| formula | space group | system | method | remark | result |
|---|---|---|---|---|---|
| t-phase Hf$_{0.5}$Zr$_{0.5}$O$_2$ (space group P42/nmc) with 6.25 cation% Mg and 12.5 cation% Nb | - | σ = 0, single SQS configuration, Hf$_{13}$Zr$_{13}$Nb$_4$Mg$_2$O$_{64}$ | PBEsol | not checked against measurements; the tetragonal cell is distorted, and is tetragonal only on average | one third of the trace of the optical dielectric tensor 5.46 |
| Zn-decorated Σ19 (331)[1-10] symmetric tilt GB in face-centred cubic Cu | - | substitutional at Cu site, 0.9 solute atoms/nm² | r2SCAN | - | d$_{min}$(Zn-Cu) 2.54 Å; q$_{Bader}$(Zn solute) 0.27 e; increase in normal expansion over the pure, solute-free grain boundary 0.01 Å |
| monoclinic zirconia | - | Si-Hf pair ($\mathrm{Si_{Zr}}$–$\mathrm{Hf_{Zr}}$), charge -1, spin 1/2, about C1 symmetry, nucleus: O with 1 Si at 1.66 Å, 1 Hf at 2.12 Å and 1 Zr at 2.22 Å, 1.66 Å from the atom with the most spin | PBEsol on HSE06 geometries | - | isotropic ¹⁷O HFCC -59.9 MHz; anisotropic ¹⁷O hyperfine coupling constant b (A∥ = a + 2b) -8.13 MHz; ¹⁷O quadrupole coupling constant -3.10 MHz; net spin within the atom's Voronoi cell 0.053 electrons |
| cubic C (carbon) | Fd-3m | Si-vacancy complex ($\mathrm{V_{C}}$–$\mathrm{Si_{C}}$), charge +1, spin 1/2, about C2h symmetry, nucleus: C with 4 C at 1.54 to 1.56 Å, 2.49 Å from the atom with the most spin, mean of 2 alike | r²SCAN on HSE06 geometries | in a test radical the isotropic part was over 25% off the all-electron value | A$_{iso}$(¹³C) 7.81 MHz; axial component b of the carbon-13 hyperfine tensor (A∥ = a + 2b) 2.27 MHz |
| interstitial O in the HfO$_2$/Ge(001) interface region | - | 1.1 Å into the Ge from interface 1, the upper (001) face of Ge against HfO2, bonded to 2 Ge at charge +2, bonded to 1 Ge + 1 Hf at charge -2 | HSE06 | one site in one model | total spin magnetization in charge state +2 0.00 μ_B; distance from the O atom to its nearest bonded neighbor, Ge, in the +2 charge state 1.774 Å; IAO charge of the O atom, charge state +2 -0.80 e |
| Co(0001) surface reaction step Al(CH$_3$)$_3$Cl(s) + CoCl(s) → Al(CH$_3$)$_2$Cl(s) + Co(CH$_3$)Cl(s), with (s) denoting an adsorbed surface species | - | - | harmonic transition-state theory on rev-vdW-DF2 | this method missed its lab check on barriers; a bond is so stretched that an adsorbate may be little more than its pieces; the barrier may be far too high, as the path may not begin at the reactant's lowest pose; only an estimate, as no saddle converged; a reactant or product has no intact minimum | log10 of the forward rate constant in s⁻¹ at 200 °C, per site at unit coverages 8.3; log10 of the forward rate constant in s⁻¹ at 300 °C, per site at unit coverages 9.1; log10 of the forward rate constant in s⁻¹ at 400 °C, per site at unit coverages 9.7 |
| AlI3 adsorbed on Al-terminated θ-CuAl2(001) precovered with 2.2 Me-amd per nm² | - | 1.83 nm² cell, Me-amd: N,N'-dimethylacetamidinate | optB88-vdW//rev-vdW-DF2 | the same calculation in rev-vdW-DF2 missed its lab check on clean surfaces; the layer rearranges into a higher form than its reference, and a lower one may exist; the layer has a lower arrangement that the search missed | adsorption energy (negative values indicate binding) -2.78 eV |
| Ge(100)-(2×1), with one SH and one H on each dimer, and every SH on the same side of the row | - | etch step (*Ge)2(*GeH)Ge(SH) + HF(g) → (*Ge)2(*GeH)GeF + H2S(g) (HF replacing SH), at the Ge that starts bonded to S at 2.27, Ge at 2.45, Ge at 2.46 and Ge at 2.51 Å, whose 2.27 Å bond breaks, 1.28 nm² cell | RPBE//r²SCAN+rVV10 | r2SCAN+rVV10 missed its lab check on barriers | activation barrier relative to the adsorbed reactants 1.20 eV; E(TS) − E(separated reactants) 1.03 eV; reverse activation barrier with respect to the adsorbed final state 0.73 eV |
| Si(100)-(2×1), with one H on each dimer atom | - | etch step H2O2(g) → H2O (near the surface, with no covalent bond to it) + O (on the site's neighbour Si and a further Si), with the surface's Si-Si parted (the first reaction of H2O2 near the Si-Si back bond of (*Si)2(*SiH)SiH; biaxially strained by +2%), 1.23 nm² cell | HSE06-D3(BJ)//r²SCAN+rVV10 with a ωB97M-V cluster correction | not checked against measurements | ΔE$_{ads}$ prior to reaction (< 0 when bound) -0.27 eV; reaction energy from separated reactants to product -5.24 eV |
| hydroxylated (101) surface of α-cristobalite SiO$_2$, 4.9 OH nm⁻², all single silanols | - | reaction O-Sb(OEt)2* + H2O + H2O → O-Sb(OH)(OEt)* + EtOH + H2O (co-reactant's ligand exchange; following O-H* + Sb(OEt)3 → O-Sb(OEt)2* + EtOH; the grafted Sb is bonded to one O of the surface), 1.63 nm² slab cell | ωB97M-V//r²SCAN+rVV10 with a CCSD(T) cluster correction | not checked against measurements | ΔE$_{coads}$, both molecules before reaction, negative means bound -1.23 eV; energy change on going from the separated reactants to the separated products 0.31 eV; product-complex energy relative to the separated reactants (products adsorbed, not yet desorbed) -0.45 eV; ΔE$_{des}$ for release of both gas-phase products 0.76 eV |
| cubic Nb (niobium) | Im-3m | Ca diffusing by the vacancy mechanism, substituting for Nb, as a complex with a vacant Nb site | r2SCAN | - | Bader charge of Ca in the lowest-energy configuration 1.13 e; Ca magnetic moment in the lowest-energy configuration 0 μ_B; defect-induced volume change upon relaxation, lowest-energy state 1.1 Å³; shortest Ca–Nb interatomic distance in the most stable configuration 2.94 Å |
| cubic ordered AlSb$_{0.125}$As$_{0.875}$ | F-43m | Au-for-Al substitution ($\mathrm{Au_{Al}}$), ordered alloy, 16e, local environment 3As+1Sb, average bond 2.49 Å | r2SCAN | - | gold Bader net charge at a total defect charge of 0 -0.31 e; gold Bader net charge at a total defect charge of -1 -0.35 e; gold Bader net charge at a total defect charge of -2 -0.38 e |